* monoclinic ZnGaAl2SiN5 (space group No. 4): HSE06 calculated bandgap 4.86 eV
* tetragonal Nb3Ir5 (space group No. 139): BEEF-vdW magnetic moment 0.00 μB per atom
* Ba3ZnNb32O56 (space group P1): r2SCAN average volume per atom 12.5 Å3/atom
* Co5Al3 (space group I4/mmm), interstitial H: r2SCAN single-atom hydrogen binding energy in the host -0.39 eV, partial atomic volume of a single added H atom 4.3 Å^3, change in total magnetic moment of the cell on adding one H atom 0.97 μB, drop in the cell's total magnetization with one H atom added -0.97 μB
* orthorhombic Pb3TaF11 (space group No. 63), element: F, temperature: 800, vacancies: 0: PET-MAD corrected by r2SCAN+rVV10, by classical dynamics log₁₀ F tracer diffusivity (or upper bound) in the defect-free crystal at 800 K from MD with a DFT-corrected potential -5.54 cm²/s, log₁₀ of the 800 K F ionic conductivity σ (defect-free lattice, may be an upper limit) -0.58 log₁₀ of S/cm, activation energy of fluorine self-diffusion in the defect-free crystal from molecular dynamics with a DFT-corrected interatomic potential 0.35 eV
* (100) tetragonal Fe2Al2N surface (space group No. 115): r2SCAN surface formation energy 1.57 J/m^2
* tetragonal Al4BiSb3 (space group No. 121): the study of doping limits (r2SCAN+rVV10, against HSE06's band edges) p-type pinning energy relative to the VBM -0.47 eV, n-type doping limit below the CBM 0.00 eV
* rhombohedral Rh6Pt3Sn (space group No. 166): r2SCAN largest atomic magnetic moment 0.29 μB, magnetization 0.05 T, spin polarization ratio at the Fermi energy (absolute value) 12 %
* rhombohedral cadmium chloride hydroxide (space group No. 160): r2SCAN+rVV10, without spin-orbit coupling, over all directions CBM effective mass 0.33 m_0
* KNaInAlF6 (space group F-43m), (110) surface: band alignment in G0W0 (on r2SCAN's bands) ionisation potential of the most stable crystal face from one-shot GW 7.20 eV, EA (G0W0, most stable surface) -0.04 eV
* NiIr2Ga2Ge2 (space group P4/mmm): r2SCAN average volume per atom 14.5 Å3/atom
* monoclinic LaGaTe2 (space group No. 11): r2SCANh enthalpy of formation -1.30 eV per atom